First-principles data

At the HSE06 ΔSCF on r2SCAN+rVV10 geometries level, a Cl atom (bonded to Zr, and to Hf of the surface; Cl-Zr 2.57 Å, Cl-surface Hf 2.62 Å) of intact adsorbed ZrCl4 on amorphous HfO2 with 6.7 OH per nm² (coverage 0.84 per nm²) (remark: not checked against measurements; one small patch, and a learned potential made the glass; a bond of the surface opens) shows a Cl 2p3/2 core-electron binding energy shift (ΔCEBE) relative to Cl bound to Zr in an isolated ZrCl4 molecule of -2.61 eV. According to r²SCAN, interstitial H in amorphous In-Ga-Zn oxide (In:Ga:Zn = 2:2:1) (charge -1, as a hydroxyl whose O is bonded to In at 2.10 Å, In at 2.22 Å, In at 2.44 Å, with the next O 1.84 Å from H) (remark: a learned potential made the glass; this method's wavenumbers just missed their lab check) has a harmonic O–H bond-stretching wavenumber of 3426 cm-1, an O–H bond distance of 0.979 Å and a q_Bader(H) of 0.61 e. At the B3LYP-D4/C-PCM level, the second transition state in the aqueous oxidation of the Si-H bond of Si(SiH3)2F-H (a cluster model of silicon) by HO2⁻ (3 further explicit waters, etchant at 1 mol/L, multistep oxidation; at this point: H-O forms, Si-H breaks, O-O breaks and H transfer) shows a Si–H(leaving group) distance of 1.621 Å and a magnitude of the imaginary wavenumber of 720 cm-1. At the LAK ΔSCF on r2SCAN geometries level, an O atom (bonded to 4 Hf at 2.12 to 2.29 Å; 4.1 Å into the amorphous HfO2 from the electrode's outer plane) in a stack of TaN(001)/a-HfO2/TaN(001) stack (remark: atoms' shifts narrowly missed their lab check; one small model of the interface; the oxide's binding energies are probably too high) shows an O 1s core-electron binding energy (CEBE) from the Fermi level, with one-line calibration to experiment of 531.67 eV. According to r2SCAN ΔSCF on HSE06 geometries, an In atom (bonded to 4 O at 2.06 to 2.20 Å and 1 N at 2.20 Å; bonded to the added N; 3.1 Å into the amorphous In3GaZn2O8 from the interface) at N on O's site with added H (charge 0; 2.4 Å into the amorphous In3GaZn2O8 from the interface) in a stack of non-crystalline HfO2 layer over a non-crystalline In3GaZn2O8 underlayer (remark: atoms' shifts narrowly missed their lab check; one small model of the interface; a lower structure may be missing) has a core-level shift (CLS) of In 3d from its mean binding energy inside the pristine (defect-free) amorphous In3GaZn2O8 of -0.38 eV. At the r2SCAN+rVV10 level, a tetragonal PbTiO3(001) film (space group P4mm) between two short-circuited RuO2-terminated SrRuO3(001) electrodes (17 cation planes thick, ending in PbO, at -3% biaxial strain, cubic perovskite SrRuO3 strained to fit the film, abrupt single-domain model, at the interface that the polarization points away from) (remark: not checked against measurements) shows a distance between the film's outermost cation plane and the first electrode plane of 2.58 Å, a buckling of the interfacial electrode plane of 0.15 Å, an area-normalized Bader charge of the adjacent half-electrode of 0.77 e/nm², an average net Bader charge of the outermost O in the film of -1.03 e and a Δz_max of the film's O beyond its outermost cations of 0.56 Å. At the PBE0-D3(BJ)/SMD//B3LYP-D4 level, the Si–N bond-breaking step in wet etching of silicon nitride by aqueous HF in the presence of H3O⁺ (SiF-NH at one corner of a Si4(NH)6 cage cluster, H at the others) (explicit solvation by 3 extra waters, 1 molar etchant in preassociated form, associative channel) (remark: this method missed its lab check; the change with temperature is unreliable; ωB97M-V's Si-N barriers are far below those from measured etch rates) shows a log10(k_Eyring/s⁻¹) per bond at 80 °C with 1 mol/L pre-associated etchant of 10.4. According to PBEsol, Ca and Ta co-doped wurtzite AlN (8.33% and 4.17% of cation sites, respectively) (stress-free, one Al42Ca4Ta2N48 SQS, homogeneous ferroelectric reversal along the path through the layered-hexagonal nonpolar reference) (remark: not checked against measurements) has a ferroelectric switching barrier of 151.7 meV per formula unit, an E_reversed − E_initial (dopants fixed in place) of 2.8 meV per formula unit and a spontaneous polarization P_s (half the switched charge along c) of 124.6 μC cm⁻².